DFT results

tetragonal TiTaZn$_4$ (space group P4/mmm) by HSE06 hybrid DFT -> single-crystal elastic constant C33 151.6 GPa, single-crystal elastic constant C44 101.5 GPa, Poisson's ratio (Voigt–Reuss–Hill average) 0.263, longitudinal wave velocity of the polycrystalline aggregate 4.784 km/s, shear sound speed (polycrystalline) 2.714 km/s, Debye temperature from elastic constants 362.0 K